First-principles data

Q: What does DFT-LDA give for Li2HgHF6 (space group C2/m)?
A: The D(E) averaged from about 0.4 eV below to about 0.4 eV above EF is 0.227 states/eV per atom.

Q: What does v2-sregTM give for the (100) WMo₂Ge₆ surface (space group Fmmm) (9.3 Å film)?
A: The work function φ is 4.38 eV.

Task: estimate the DFT (PBEsol) result for Sc₄Ru₂ZnGa (space group R3̄m).
Answer: elastic stiffness c33 198.2 GPa, elastic stiffness c44 38.73 GPa, ν_VRH 0.341, polycrystalline P-wave velocity 5.325 km/s, transverse acoustic velocity vT in polycrystalline form 2.616 km/s and θD from the mean sound velocity 341.0 K

Task: estimate the r²SCAN+SOC result for a Mo atom occupying a Nb lattice site (Mo(Nb)) (site 1 of 3) in Nb₃V₂C₂N₃ (space group P3m1) (1 in 12).
Answer: energy of substitution 0.25 eV

Task: estimate the DFT (r2SCAN) result for CaNiGa₆ (space group P4/mmm).
Answer: D(E) averaged from about 0.4 eV below to about 0.4 eV above EF 0.257 states/eV per atom

Task: estimate the MACE-MPA-0 (machine-learned potential) result for Mn₂Fe₂Ni₂Pd (space group Imm2).
Answer: transverse acoustic velocity vT in polycrystalline form 2.886 km/s and θD from the mean sound velocity 417.3 K

Q: What does MACE-MPA-0 (machine-learned potential) give for Ca₃SeC₃ (space group P6̄m2)?
A: The lowest optical-branch frequency at the BZ center (negative for an imaginary mode) is 102.5 1/cm.

Task: estimate the AM05 result for a Sc atom occupying a Zn lattice site (ScZn) in monoclinic zinc tungstate (25% Sc) (remark: doubtful).
Answer: M_tot per cell 0.411 Bohr magnetons and maximum site-projected spin moment 0.123 Bohr magnetons